Ge9Si8 in R-3m, #166
functional: HSE06
net magnetization: 0.00 μ_B/atom

Hg2Ag in P6_3/mmc, #194
functional: r²SCAN+rVV10
net magnetization: 0.00 μ_B/atom

MoRb3O5 in I4/mcm, #140
functional: r²SCAN+U
remark: the magnetic order is undecided
net magnetization: 0.11 μ_B/atom

PtPd2Zr in Cmcm, #63
functional: r2SCAN
net magnetization: 0.00 μ_B/atom

Ti8Ir4PtAu3Zn2 in Cmmm
functional: r2SCAN
remark: the magnetic order is undecided
net magnetization: 0.05 μ_B/atom

La2SrSe4 in I-42d, #122
functional: r2SCAN
net magnetization: 0.00 μ_B/atom

Nb3CuO8 in P2_1/m, #11
functional: r²SCAN+U+rVV10
net magnetization: 0.00 μ_B/atom

Ir8K24O33 in Fmm2, #42
functional: r²SCANh
remark: the magnetic order is undecided
net magnetization: 0.06 μ_B/atom

Ra2Nb2O7 in Cmc21
functional: r²SCAN+rVV10
net magnetization: 0.00 μ_B/atom

Tl2ZnO2 in Ibam
functional: r2SCAN
net magnetization: 0.00 μ_B/atom

MoTe5O18 in P2_1, #4
functional: r²SCAN+rVV10
net magnetization: 0.00 μ_B/atom

Rb16K16NaO8Cl15 in P2
functional: r²SCAN+rVV10
net magnetization: 0.00 μ_B/atom

PtSc2 in Pnma, #62
functional: r2SCAN
net magnetization: 0.00 μ_B/atom

Ca5V3O13 in P-1
functional: r²SCAN+U
net magnetization: 0.00 μ_B/atom

layered perovskite TiLaKO4
functional: r2SCAN
net magnetization: 0.00 μ_B/atom

La5NSe4 in I4/m, #87
functional: r2SCAN
net magnetization: 0.00 μ_B/atom

Cs2HfI4Br2 in Imm2
functional: r²SCAN+rVV10
net magnetization: 0.00 μ_B/atom

AgSb2O6 in Imma, #74
functional: r2SCAN
remark: the magnetic order is undecided
net magnetization: 0.11 μ_B/atom

Mo3HfCl10 in C2/m, #12
functional: r²SCAN+rVV10
net magnetization: 0.00 μ_B/atom

Zr6BaC3O6 in P-31m, #162
functional: PBEsol
net magnetization: 0.00 μ_B/atom

magnesium aluminum oxide (MgAl2O4) in R-3m, #166
functional: r2SCAN
net magnetization: 0.00 μ_B/atom

Ga2PtFe in P2_1, #4
functional: r2SCAN
net magnetization: 0.57 μ_B/atom

CsTe4 in P21/c
functional: r²SCAN+rVV10
net magnetization: 0.00 μ_B/atom

Cu6CsGe2 in P4/mmm, #123
functional: r2SCAN
net magnetization: 0.00 μ_B/atom

KSrSb in F-43m
functional: r²SCAN+rVV10
net magnetization: 0.00 μ_B/atom

GaSb5 in P3m1, #156
functional: r²SCAN+rVV10
net magnetization: 0.00 μ_B/atom

Li6HfZr2N6 in P-31m
functional: r2SCAN
net magnetization: 0.00 μ_B/atom

Lu3Ba4NaH6O6 in I4/mmm, #139
functional: r2SCAN
net magnetization: 0.00 μ_B/atom

In4Sr7BaO12Cl4 in Cm, #8
functional: r²SCAN+rVV10
net magnetization: 0.00 μ_B/atom

TaInO3 in Pm-3m, #221
functional: r2SCAN
net magnetization: 0.00 μ_B/atom

ordered Ga0.5Al1.5Te3 in P1, #1
functional: r²SCAN+rVV10
net magnetization: 0.00 μ_B/atom

CuLiP2N4 in I-4, #82
functional: r2SCAN
net magnetization: 0.00 μ_B/atom